Simulation summary

[B2GP-PLYP-D3(BJ)//ωB97X-D3(BJ)] gas-phase dissociative electron attachment e⁻ + GeH3(NHMe) → GeH2(NHMe) + H⁻ (remark: not checked against measurements): thermochemical threshold energy at 0 K = 2.82 eV
[transition-state theory on r2SCAN-D4//PBE0-D3(BJ)] gas-phase reaction MoO2F2 + NH3 → MoO2F(NH2) + HF (remark: not checked against measurements; the saddle lies below the separated products; the barrier from the reactants' complex may be much higher): log10 of the rate per molecule in s⁻¹ under 100 Pa of the co-reactant (200 °C) = -1.8, log10 of the rate per molecule in s⁻¹ under 100 Pa of the co-reactant (300 °C) = -1.0, log10 of the rate per molecule in s⁻¹ under 100 Pa of the co-reactant (400 °C) = -0.4
[transition-state theory on r2SCAN+rVV10] H-terminated Si(111) (one H per surface Si atom), etch step (*Si)Si(OH)3 + H2O(g) → *SiH + Si(OH)4(g) (H2O breaking the last Si-Si back bond; once the site has reacted with 2 H2O), 1.15 nm² supercell (remark: this method missed its lab check on barriers): log10 of the rate of crossing the barrier in s⁻¹ (from the gas at 1 Torr, per free site, 25 °C) = -14.5, log10 of the rate of crossing the barrier in s⁻¹ (from the gas at 1 Torr, per free site, 250 °C) = -7.8, log10 of the rate of crossing the barrier in s⁻¹ (from the gas at 1 Torr, per free site, 600 °C) = -4.1, log10 of the rate constant of crossing the barrier in s⁻¹ (from the adsorbed state, 25 °C) = -11.8, log10 of the rate constant of crossing the barrier in s⁻¹ (from the adsorbed state, 250 °C) = -1.9, log10 of the rate constant of crossing the barrier in s⁻¹ (from the adsorbed state, 600 °C) = 3.4
[ωB97M-V//ωB97X-D3(BJ)] gas-phase dissociation Ga(CH2Ph)Cl2 → Ga(CH2Ph)Cl + Cl (remark: not checked against measurements): bond dissociation energy at 0 K = 4.28 eV
[ωB97X-D3(BJ)] intermediate of the gas-phase ligand exchange Cu(hfac)(vtms) + AlH3 → CuH(vtms) + AlH2(hfac), singlet, with both the old and the new bonds; hfac: hexafluoroacetylacetonate, vtms: vinyltrimethylsilane, SiC5H12: entropy at 298 K and 1 bar relative to the separated reactants = -156.0 J/(mol K), Cu-Al distance (additional bond between the two reactants) = 2.35 Å, Cu-Al Mayer bond order (additional bond between the two reactants) = 0.47, Cu-H distance (additional bond between the two reactants) = 1.73 Å, Cu-H Mayer bond order (additional bond between the two reactants) = 0.37, total Hirshfeld charge on the first reactant's atoms = 0.12 e
[B2GP-PLYP-D3(BJ)//ωB97X-D3(BJ)] e + YCl2(NCO) → NCO + YCl2+ + 2e (dissociative ionization, gas phase) (remark: not checked against measurements): thermochemical threshold energy at 0 K = 12.01 eV
[HISS] V_O filled by two H in amorphous In-Ga-Zn-O, In:Ga:Zn = 1:1:4 (remark: a learned potential made the glass; not checked against measurements; a larger cell would probably lower r2SCAN's barrier at some sites): standard deviation over sites of the lowest single-hop barrier (charge 0, from two H on metals to H2) = 0.30 eV
[PBE0-D3(BJ)/SMD//B3LYP-D4 with no outer waters] complexation reaction [Hf(OH)4(H2O)2] + C2H4O3 ⇌ [Hf(C2H2O3)(OH)2(H2O)3] + H2O in aqueous medium, ligand, in any protonation state: glycolate (remark: not checked against measurements, and ωB97M-V/SMD's mean absolute error on binding constants is 8.1 log units): log10 of the equilibrium constant at 25 °C = 5.0